## orthorhombic RbNa<sub>2</sub>MoF<sub>6</sub> [Pnnm, orthorhombic]
r²SCAN+U results
m(Mo): 1.71 μ_B

## triclinic Fe<sub>2</sub>CrTi<sub>3</sub>(PO<sub>4</sub>)<sub>6</sub> [P1, triclinic]
r²SCAN+U results
m(Cr): -2.40 μ_B

## MnRuRhSb [F-43m]
r²SCAN results
m(Mn): 3.92 μ_B
m(Ru): 0.54 μ_B
m(Rh): 0.53 μ_B

## cubic KLi<sub>4</sub>Cu<sub>3</sub>F<sub>12</sub> [Im-3, cubic]
r²SCAN results
m(Cu): 0.52 μ_B
m(F): 0.04 μ_B